r2SCAN run on Be1 P4 Zn1 (space group Pbca, #61) finished: density = 3.08 g/cm³, energy above competing phases = -11 meV/atom, cohesive energy = 3.51 eV/atom
r2SCAN run on Ru3 Sc5 (space group P63/mcm, #193) finished: density = 5.82 g/cm³, energy above competing phases = 93 meV/atom, cohesive energy = 5.33 eV/atom, states at Fermi level = 0.67 per eV per atom
r²SCAN+rVV10 run on YGaS2 (space group R-3m) finished: density = 3.93 g/cm³, energy above competing phases = 178 meV/atom, cohesive energy = 4.91 eV/atom
r2SCAN run on Na2 O11 Si5 (space group Cmc21, #36) finished: density = 2.37 g/cm³, energy above competing phases = 7 meV/atom, cohesive energy = 6.02 eV/atom
r²SCAN+rVV10 run on As2 Ca15 Mg6 S12 Sb4 (space group C2/m, #12) finished: density = 3.04 g/cm³, energy above competing phases = 116 meV/atom, cohesive energy = 4.31 eV/atom
r2SCAN run on Zr6PtCd (space group Pm-3) finished: density = 8.41 g/cm³, energy above competing phases = 34 meV/atom, cohesive energy = 5.44 eV/atom, states at Fermi level = 1.18 per eV per atom
r2SCAN run on S16 V13 (space group P-1, #2) finished: density = 4.09 g/cm³, energy above competing phases = 13 meV/atom, cohesive energy = 5.02 eV/atom
r²SCAN+rVV10 run on F3 O3 Se1 Ta1 (space group P3, #143) finished: density = 5.39 g/cm³, energy above competing phases = -4 meV/atom, cohesive energy = 5.18 eV/atom
r2SCAN run on S2 Sc1 Se1 Y1 (space group Pnma, #62) finished: density = 4.07 g/cm³, energy above competing phases = 25 meV/atom, cohesive energy = 5.53 eV/atom
r²SCAN+rVV10 run on O12 P4 Sb1 (space group P-1, #2) finished: density = 3.25 g/cm³, energy above competing phases = 55 meV/atom, cohesive energy = 5.08 eV/atom
r²SCAN+rVV10 run on Na2 O3 Te1 (space group P21/c, #14) finished: density = 4.37 g/cm³, energy above competing phases = -55 meV/atom, cohesive energy = 3.89 eV/atom
r²SCAN+U run on Ba2 Mn3 O12 Rb2 Te1 (space group P-3m1, #164) finished: density = 5.21 g/cm³, energy above competing phases = 48 meV/atom
r2SCAN run on dellaite (Ca6Si3O11(OH)2) finished: density = 2.99 g/cm³, energy above competing phases = -1 meV/atom, cohesive energy = 5.89 eV/atom; vs experimental value: density = 2.97 g/cm³ (dellaite, calculated from X-ray cell)
r2SCAN run on L10 FePd (space group P4/mmm) finished: density = 9.83 g/cm³, energy above competing phases = 4 meV/atom, cohesive energy = 4.49 eV/atom, states at Fermi level = 0.61 per eV per atom
r2SCAN run on Ti3Si2 (space group P6322) finished: density = 4.36 g/cm³, energy above competing phases = 53 meV/atom, cohesive energy = 5.43 eV/atom, states at Fermi level = 0.60 per eV per atom
r2SCAN run on Be1 K2 Mg1 P2 (space group Ibam, #72) finished: density = 2.16 g/cm³, energy above competing phases = 86 meV/atom, cohesive energy = 2.95 eV/atom